According to PBEsol Born-Oppenheimer dynamics, knock-on displacement of silicon in silicon at a strain of +2.5% has a displacement threshold of 7.92 eV. According to an estimate of the light of Eu²⁺ (r2SCAN+U ΔSCF and a learned potential's force constants for a structure that it relaxed and DFT didn't), KNaSiO3 (P2_1) has an estimated energy difference between the Eu(II) absorption and emission maxima of 0.45 eV and an estimated Eu²⁺ emission bandwidth at 300 K of 271 meV. According to r2SCAN meta-GGA, the platinum cadmium germanide Pt3Cd2Ge (R-3m) has a magnetic moment per atom of 0.0 Bohr magnetons per atom. According to HSE06 hybrid DFT, CuSe3I (Pmna) has a calculated band gap of 1.9 eV. When CuSe3I (R-3m) is measured, the optical gap is 2.0 eV (single crystal, 298 K, approximate value, spectral reflectance). According to our DFT code (r2SCAN), CdTe doped with copper (10^18 cm⁻³) and sulfur (10^19 cm⁻³) at a growth temperature of 400 °C and an anion share of 1 (remark: in holes, at the solubility limit) has a log10 of the doping limit in cm⁻³ of 19.18. At the r2SCAN meta-GGA level, the sodium aluminum molybdenum oxide NaAlMo2O8 (C2/c) shows a magnetic moment per atom of 0.0 Bohr magnetons per atom. According to r2SCAN+rVV10, the (11-26) facet of titanium molybdenum nitride TiMoN2 (R-3m) (remark: perhaps lowered by a distortion) has a specific surface energy of 1.8 J m⁻². According to our DFT code (LDA, charged gate), H|Si2|Cl at +0.5% strain with 17×10¹² holes per cm² has an electric-field-induced band gap shift of -29 meV, a VG of -1.67 V and a t_CET of 1.70 nm. At the r2SCAN meta-GGA level, LaCoBN (P4/nmm) shows a mass density of 7.24 g/cm³, an E_hull (compound itself excluded from the hull) of 21 meV atom⁻¹, a cohesive energy (E_coh) of 5.88 eV per atom and a D(EF) of 0.19 per eV per atom. At the a learned potential, on a structure that the potential relaxed and DFT didn't level, the platinum thallium phosphide Pt4TlP6 (C2/c) shows a volume after relaxation with a machine-learning interatomic potential instead of DFT of 16.68 Å3/atom, a formation energy from a machine-learning potential on its own relaxed structure without DFT relaxation of -0.596 eV per atom and a MLIP energy above competing phases (MLIP-relaxed structure, no DFT relaxation) of 49 meV atom⁻¹. At the r2SCAN meta-GGA level, WSiB (Cmcm) shows a mass density of 11.25 g/cm³, a cohesive energy (E_coh) of 6.37 eV per atom and a D(EF) of 0.393 per eV per atom. At the r2SCAN+rVV10 level, YPdBi intermetallic (P4/nmm) shows a V/N of 24 Å3/atom. At the GGA-PBE level, BaYGa4 intermetallic (P6/mmm) shows an E_form of -0.6 eV per atom. According to r2SCAN meta-GGA, SrCu intermetallic (Pnma) has an E_form of 0.0 eV per atom. According to r2SCAN meta-GGA, ZrGeSb (P4/nmm) has a V/N of 21 Å3/atom. At the DFT code (r2SCAN, Freysoldt) level, Sn-doped Al36Ga12N48 under +1% strain shows an energy depth of the (+/−) defect level of 0.188 eV and a U parameter of the defect centre of -0.0620 eV. According to r2SCAN meta-GGA, EuGaGeH (P3m1) has an E_form of -0.6 eV per atom. According to r2SCAN+rVV10, Ga4SbAs3 (Pmc21) has a magnetic moment per atom of 0.0 Bohr magnetons per atom. At the VASP (PBEsol with hybrid band edges) level, SnS:Na (N_Na = 10^19.7 cm⁻³, T_growth = 500 °C, anion share = 1) (remark: in holes, at the solubility limit) shows a log10 of the doping limit in cm⁻³ of 20.23. According to r2SCAN meta-GGA, the (120) surface of ScOF (Fdd2) has a specific surface energy of 1.2 J m⁻². At the r2SCAN+rVV10 level, the lutetium tin selenide Lu2SnSe4 (Fd-3m) shows a V/N of 29 Å3/atom. At the HSE06 with PBE spin-orbit shift and PBE potential alignment level, MgZn3Se4/Ga3InAs4 (cation first, ε = +0.32% in Ga3InAs4) (remark: positive if it keeps its carrier in the second material) shows a VBO of 1.53 eV and a conduction band discontinuity of 0.129 eV. At the r2SCAN meta-GGA level, spinel CdAl2O4 (Fd-3m) shows a magnetic moment per atom of 0.0 Bohr magnetons per atom. At the r2SCAN+rVV10 level, the (10-12) facet of magnesium zinc iodide Mg2ZnI6 (P-31m) shows a specific surface energy of 0.2 J m⁻².